formula, case, functional, remark, result
*SiIOCH₃ → *CH₃O + *SiI on the Si-terminated (101̄2) facet of TaSi₂, -, r2SCAN+rVV10//rev-vdW-DF2, not checked against measurements; a pose with a barely broken bond is lower, reaction energy (each species adsorbed separately) -0.64 eV
surface step CH₃C(CH)NC(CH₃)NC(CH₂)CH₂* + O* → CH₃C(C)NC(CH₃)NC(CH₂)CH₂* + OH* on the (111) face of copper, -, optB88-vdW//rev-vdW-DF2, not checked against measurements, reaction energy (each species adsorbed separately) 0.50 eV
the reaction TiHCl* → TiH* + Cl* on N/Ti-terminated TiN(100), -, RPBE//rev-vdW-DF2, this method puts whole depositions too far uphill, reaction energy (each species adsorbed separately) 1.43 eV
the reaction CHNH2* → CNH2* + H* on Ni(111), -, rev-vdW-DF2, not checked against measurements, reaction energy (each species adsorbed separately) -0.67 eV
surface step CH₂C(C)C(CH₂)CH₂* + O* → CH₂C(C)C(CH)CH₂* + OH* on the (101̄5) face of ruthenium, -, rev-vdW-DF2, not checked against measurements, reaction energy (each species adsorbed separately) 0.17 eV
dissociation of adsorbed CH₃ into adsorbed CH₂ and H on Mo(111), -, optB88-vdW//rev-vdW-DF2, not checked against measurements, reaction energy (each species adsorbed separately) -0.07 eV
Ta(CH₃)₃Cl₂ + AlH(CH₃)₂ → Ta(CH₃)₃Cl + AlH(CH₃)₂Cl reaction with all species adsorbed on Al-terminated Al₃Ta(110), -, rev-vdW-DF2, "this method puts whole depositions too far uphill; an adsorbed state has a lower form, perhaps behind a barrier", reaction energy (each species adsorbed separately) -1.64 eV
*SiFCH₃ → *CH₃ + *SiF on the Si-terminated (101̄2) facet of NbSi₂, -, optB88-vdW//rev-vdW-DF2, not checked against measurements, reaction energy (each species adsorbed separately) -0.34 eV
"clean strained Si(001)-(2×1), ε∥ = +3.0%", "reaction Sn (adatom) + Si (top layer) → Sn (top layer) + Si (adatom) (an adatom's exchange into the top layer), 2.51 nm² cell", RPBE//r2SCAN+rVV10, not checked against measurements, reaction energy 0.28 eV
amorphous Al₂O₃ with a surface F density of 7.2 nm⁻², "reaction Ru(tmm)(CO)3 → Ru(tmm)(CO)2* + CO (Ru(tmm)(CO)3 = tricarbonyl(trimethylenemethane)ruthenium), 1.11 nm² cell", HSE06-D3(BJ)//r2SCAN+rVV10, not checked against measurements; one patch of a glass that a learned potential made; the slab has a lower form, reaction energy (from the separated reactants to the adsorbed products) 0.35 eV; reaction energy (from the separated reactants to the separated products) 0.51 eV; desorption energy of the gaseous product 0.17 eV
native copper oxide modeled as Cu₂O(100) with 5.6 bridging OH nm⁻², "reaction HfCl4 → HfCl3* + Cl* at a full inhibitor layer of (dimethylamino)trimethylsilane (bound by SiMe3(NMe2) + H* → SiC3H9* + C2H7N; 2.8 per nm²), less one molecule per cell,, 1.43 nm² cell", HSE06-D3(BJ)//r2SCAN+rVV10, not checked against measurements, reaction energy (from the separated reactants to the adsorbed products) -2.10 eV
β-Si₃N₄(0001) slab capped with 6.0 NH₂/nm² and 6.0 NH/nm², "etch step (*N)2SnF2 + HCl(g) → (*N)SnClF2 + *NH (HCl breaking the Sn-N back bond; once the site has reacted with 1 HF; Sn in place of the reacting Si atom; the site also has a dative bond to *NH2), 1.50 nm² cell", HSE06-D3(BJ)//r2SCAN+rVV10, not checked against measurements, reaction energy (from the separated reactants to the product) -0.17 eV